DFT results

crystal & system & method & remark & average Ta polar off-centering along a [Å] & mean Ta polar displacement along the b axis [Å] & c component of the average Ta polar displacement [Å] \\
\hline
NaTaO3 (perovskite) & film orientation: (001), biaxial strain: +2%, SG: P1, axes: pseudocubic, a ≤ b & r²SCAN+rVV10 & not checked against measurements & 0.068 & 0.015 & 0.005 \\